Computed values

r²SCAN predicts that MnFe$_3$Al [P2$_1$/c] has a shear modulus of 68 GPa and a Young's modulus of 173 GPa.

r²SCAN predicts that Fe$_7$Ga$_3$ [C2/m] has a shear modulus of 50 GPa and a Young's modulus of 135 GPa.

r²SCAN+D4 gives Si2Te [Cmcm] a shear modulus of 21 GPa and a Young's modulus of 52 GPa.

r²SCAN+rVV10 predicts that Ca$_3$BiP [Pm-3m] has a shear modulus of 31 GPa and a Young's modulus of 74 GPa.

r²SCAN predicts that YIr2Si2 [I4/mmm] has a shear modulus of 115 GPa and a Young's modulus of 287 GPa.

r²SCAN gives GdAuTe$_2$ [P-42$_1$m] a shear modulus of 21 GPa and a Young's modulus of 55 GPa.

r²SCAN gives GeSiON$_2$ [Cm] a shear modulus of 83 GPa and a Young's modulus of 202 GPa.

r²SCAN gives double perovskite Ba$_2$InNbO$_6$ a shear modulus of 87 GPa and a Young's modulus of 221 GPa.

r²SCAN predicts that CoZn$_3$ [P6$_3$/mmc] has a shear modulus of 56 GPa and a Young's modulus of 144 GPa.

r²SCAN predicts that BaTcO$_3$ [Pm-3m] has a shear modulus of 104 GPa and a Young's modulus of 263 GPa.

r²SCAN+rVV10 gives Rb$_7$NbAs$_4$ [Pmn2$_1$] a shear modulus of 6 GPa and a Young's modulus of 17 GPa.

r²SCAN+rVV10 predicts that P$_2$Se$_5$ [Fdd2] has a shear modulus of 6 GPa and a Young's modulus of 16 GPa.